Cr₃AlN₂ in P6₃/mmc, constrained to the Ti₃AlN₂ lattice by SevenNet-l3i5 (machine-learned potential) -> Voigt–Reuss–Hill shear modulus 35.45 GPa, E_Hill 98.48 GPa, C11 210.0 GPa, C12 122.9 GPa, C13 110.0 GPa, C33 224.8 GPa